DFT results

MACE-MPA-0 (machine-learned potential) predicts that GdMnRuGe2 [I-4m2] (remark: not the ground state) has an elastic tensor component C44 of 73.02 GPa, a νH of 0.305, an aggregate compressional wave velocity VP of 4.853 km/s, a transverse elastic wave velocity in the polycrystal of 2.569 km/s and a Debye temperature from elastic wave velocities of 327.9 K.
SevenNet-l3i5 (machine-learned potential) predicts that PtY2Zn [#123] (using the Y2NiZn cell parameters) has an elastic tensor component C44 of 30.11 GPa, a νH of 0.385, an aggregate compressional wave velocity VP of 3.959 km/s, a transverse elastic wave velocity in the polycrystal of 1.711 km/s and a Debye temperature from elastic wave velocities of 208.0 K.
MACE-MPA-0 (machine-learned potential) gives Nb2Ru3Co [R-3m] an elastic tensor component C44 of 46.22 GPa, a νH of 0.397, an aggregate compressional wave velocity VP of 5.439 km/s, a transverse elastic wave velocity in the polycrystal of 2.245 km/s and a Debye temperature from elastic wave velocities of 308.3 K.
SevenNet-0 (machine-learned potential) gives GeHf2O8Si [#82] an elastic tensor component C44 of 75.38 GPa, a νH of 0.323, an aggregate compressional wave velocity VP of 6.612 km/s, a transverse elastic wave velocity in the polycrystal of 3.385 km/s and a Debye temperature from elastic wave velocities of 520.7 K.
r²SCAN+rVV10 gives SiP4Se7 [P-3m1] an elastic tensor component C44 of 17.76 GPa and a νH of 0.260.
MACE-MPA-0 (machine-learned potential) predicts that C2HfMo2 [#166] has an elastic tensor component C44 of 68.07 GPa, a νH of 0.321, an aggregate compressional wave velocity VP of 6.157 km/s, a transverse elastic wave velocity in the polycrystal of 3.162 km/s and a Debye temperature from elastic wave velocities of 455.6 K.
PBEsol gives N8Pb3Si3 [#174] an elastic tensor component C44 of 38.74 GPa, a νH of 0.282, an aggregate compressional wave velocity VP of 4.877 km/s, a transverse elastic wave velocity in the polycrystal of 2.689 km/s and a Debye temperature from elastic wave velocities of 372.7 K.
PET-OMat-S (machine-learned potential) predicts that NiRuSc2 [#123] has an elastic tensor component C44 of 43.53 GPa, a νH of 0.308, an aggregate compressional wave velocity VP of 5.413 km/s, a transverse elastic wave velocity in the polycrystal of 2.849 km/s and a Debye temperature from elastic wave velocities of 374.7 K.
HSE06 gives AlMnNbNi [#216] (remark: doubtful: a missing or small moment may come from starting with too little spin, or none) an elastic tensor component C44 of 134.4 GPa.
PET-OMat-S+D3(BJ) (machine-learned potential) predicts that CdS7Zn6 [#160] has an elastic tensor component C44 of 25.01 GPa, a νH of 0.318, an aggregate compressional wave velocity VP of 5.126 km/s, a transverse elastic wave velocity in the polycrystal of 2.647 km/s and a Debye temperature from elastic wave velocities of 323.9 K.
SevenNet-0 (machine-learned potential) gives GeRu3Si2Ti3 [#189] an elastic tensor component C44 of 42.04 GPa, a νH of 0.432, an aggregate compressional wave velocity VP of 5.163 km/s, a transverse elastic wave velocity in the polycrystal of 1.783 km/s and a Debye temperature from elastic wave velocities of 246.0 K.
CHGNet 0.3.0 (machine-learned potential) predicts that Y2Pd2In [P4/mbm] has an elastic tensor component C44 of 12.79 GPa, a νH of 0.426, an aggregate compressional wave velocity VP of 3.380 km/s, a transverse elastic wave velocity in the polycrystal of 1.210 km/s and a Debye temperature from elastic wave velocities of 144.9 K.
PET-OMAD-S (machine-learned potential) gives AuGa6La [#123] an elastic tensor component C44 of 32.57 GPa and a νH of 0.400.
r²SCAN+rVV10 gives PtReS3Se [#156] (using the TaPtS3Se cell parameters) an elastic tensor component C44 of 10.30 GPa and a largest atomic spin magnetic moment of 0.721 μB.
CHGNet 0.3.0 (machine-learned potential) predicts that LaNiO6Br [P312] (on the lattice of LaNiO6I) has an elastic tensor component C44 of 28.23 GPa, a νH of 0.332, an aggregate compressional wave velocity VP of 4.917 km/s, a transverse elastic wave velocity in the polycrystal of 2.467 km/s and a Debye temperature from elastic wave velocities of 343.5 K.
PET-OMAD-S (machine-learned potential) gives La2PdCu [P4/mmm] an elastic tensor component C44 of 10.33 GPa, a νH of 0.422, an aggregate compressional wave velocity VP of 3.207 km/s, a transverse elastic wave velocity in the polycrystal of 1.179 km/s and a Debye temperature from elastic wave velocities of 139.4 K.